Computed values

Q: What does PBEsol give for the (001) surface of Co1 Ni2 Se4 [C2/m, monoclinic] (15.9 Å film)?
A: The D(E) averaged from about 0.2 eV below to about 0.2 eV above EF is 0.805 states/eV per atom.

Task: estimate the HSE06 result for the (110) surface of Nb1 Rh1 [Pmma, orthorhombic] (6.5 Å film).
Answer: calculated energy band gap 0.0 eV
In experiments on bulk Nb1 Rh1 (phase not stated), the band gap is 0 eV (a metal, no gap).

Q: What does HISS give for a neutral Ag-on-Sn antisite in Ag2SnBiTe4 [P2/m] (32-atom cell)?
A: The D(E) averaged from about 0.4 eV below to about 0.4 eV above EF is 0.265 states/eV per atom.

Q: What does r²SCAN give for substitutional Sn on the As site in Ag3 As1 S4 [I4̄2m, tetragonal] (1 in 5)?
A: The lattice parameter a is 5.732 Å, the unit-cell parameter c is 11.18 Å, the ⟨d⟩ from the doped site to its 4 NNs is 2.412 Å and the relative change in mean atomic volume is 0.952 %.